First-principles data

With DFT-HSE06, we obtain for Zn on Ga's site next to interstitial Li in beta-Ga2O3 (C2/m) (charge +2, spin 1, on the Ga site with 4 O at a mean 1.84 Å, about Cs symmetry, nucleus: O with 1 Li at 1.89 Å and 2 Ga at 1.89 to 2.02 Å, with the most spin, mean of 2 alike) an isotropic ¹⁷O hyperfine coupling a of -36.2 MHz, an axial ¹⁷O hyperfine coupling b (A∥ = a + 2b) of -59.7 MHz, a quadrupole coupling eQVzz/h of ¹⁷O of -11.8 MHz, a field-gradient asymmetry η of 0.55, a net spin on the atom (in its Voronoi cell) of 0.775 electrons and a net s spin on the atom (in its PAW sphere) of 0.015 electrons.
Calculations on a shorted MIM capacitor with a wurtzite GaN(0001) layer and SrVO3(001) electrodes (VO2 termination) (8 cation layers in the film, cubic perovskite-type SrVO3 strained to the film's in-plane lattice, sharp-interface monodomain model) with r2SCAN+rVV10 (remark: not checked against measurements; an electrode reconstructed; sensitive to spin; a band edge is near the Fermi level in r2SCAN+rVV10, so carriers may spill into the film) yield an electric displacement field in the film's middle of 125.1 μC/cm².
Calculations on the surface step CNC(CH3)NC* + O* → CNC(CH2)NC* + OH* on the (111) face of nickel with r2SCAN+rVV10//rev-vdW-DF2 (remark: not checked against measurements) yield a reaction energy (each species adsorbed separately) of 0.67 eV.
Calculations on grain-boundary diffusion of Re along the Σ11 (113)[1-10] symmetric tilt boundary of fcc Rh with DFT-PBEsol (remark: the same calculation in r2SCAN missed its lab check) yield an activation energy including any defect formation (along [1-10]) of 3.05 eV and an activation energy including any defect formation (along [33-2]) of 4.19 eV.
With PBEsol with a finer k-mesh on r2SCAN+rVV10 geometries, we obtain for a shorted thin-film capacitor of wurtzite-structured Al0.67Sc0.33N(0001) with Ti-terminated TiN(111) as top and bottom electrodes (8 cation planes thick, ordered alloy with zigzag chains of the rarer cation, rock-salt TiN strained to fit the film, abrupt single-domain model, polarized from bottom to top, with one N moved from the film's outermost layer into the electrode at the top interface, one per 55 Å², neutral cell) (remark: not checked against measurements; the electrode is strained by up to 5.6%) an energy to move that N into the electrode of 8.02 eV.
Calculations on Hf diffusion via vacancies in tetragonal Al3Ru2 (I4/mmm) (substitutional on the Al site, paired with V_Al) with DFT-r2SCAN yield a Bader charge of Hf (in the lowest state) of 1.60 e, a magnetic moment of Hf (in the lowest state) of 0 μB, a relaxation volume (in the lowest state) of 1.7 Å³, a shortest Hf-Ru distance (in the lowest state) of 2.65 Å and a shortest Hf-Al distance (in the lowest state) of 2.92 Å.
With PBEsol on rescaled r2SCAN geometries, we obtain for an unsupported nanowire of diameter 0.97 nm with its axis along [100], made of cubic AlMo3 (Pm-3n) (24 atoms/cell, cell formula Al6Mo18, 300 K, I ∥ wire axis) (remark: not checked against measurements; functionals differ widely on its moments) a ballistic conductance (Fermi level shifted by -0.2 eV) of 5.58 G₀, a ballistic conductance (Fermi level shifted by -0.1 eV) of 5.47 G₀, a ballistic conductance (Fermi level shifted by +0.1 eV) of 5.83 G₀ and a ballistic conductance (Fermi level shifted by +0.2 eV) of 7.38 G₀.
With transition-state theory on r2SCAN+rVV10, we obtain for the reaction Si-C + CH3OH → Si-OCH3 + H-C of one molecule with one Si-C bond in hydrogenated amorphous silicon carbide (SiC:H) with 42% H (modelled as Si40C44H60) (at one 1.88 Å bond picked as typical, with the attacked Si bonded to 3 C and 1 Si, and the leaving C to 2 H and 2 Si at angles of 101°, 113° and 116° to the bond) (remark: not checked against measurements; the glass is a bond-switching model; no tunnelling or back reaction) a log10 of the prefactor in s⁻¹ (including the zero-point term, 900 °C) of 12.5.
With RPBE//r2SCAN+rVV10, we obtain for the etch step I(g) → I (on the site's own Ge), with none of the surface's bonds parted (the first reaction of I• near the Ge-Ge back bond of (*Ge)3GeI) on Ge(111), with one H on each top Ge atom (1.25 nm² cell) (remark: not checked against measurements; without the halogen atom's spin-orbit coupling) an adsorption energy before reaction (negative if bound) of -0.31 eV.
With HSE06 (partly with r2SCAN force constants) + T-matrix, we obtain for the Al_Hf defect in m-HfO2 (charge state +1) (remark: not checked against measurements; the defect's scattering is probably a little low; a charged defect's resonance can depend on the cell's size; the host's anharmonic force constants fit less well than usual; rough, as a distortion around the defect is nearly unstable) a lowest resonant phonon-scattering frequency (sharp or broad, from the scattering phase shifts) of 2.0 THz.
Calculations on Cu_i migration along the (0001) twin boundary of WC-structure TaN with RPBE (remark: not checked against measurements; a path might leave an antisite behind) yield a migration barrier in the easiest direction minus the bulk's of -0.08 eV and a migration barrier in the easiest direction minus the bulk's, plus the segregation energy of -0.12 eV.
Calculations on polar o-HfO2 with 6.25% of the cations replaced by La and 1.56% of the O sites left vacant as compensation ((001) film, εxx = εyy = +2%, single SQS cell (Hf30La2O63)) with r2SCAN+rVV10 yield a mean bond length of Hf of 2.138 Å and a mean bond length of O of 2.144 Å.